Compound  Space group  Case  Functional  Result
LaY2Fe9  R-3m  -  HSE06  DOS near E$_{F}$ (about ±0.4 eV) 0.571 states/eV per atom; spin polarisation of the electronic states near the Fermi level -57.97 %; largest atomic spin magnetic moment 2.823 μ_B
Hg2SeTe  P-4m2  (100) surface, 6.7 Å film  PBEsol  IP 4.97 eV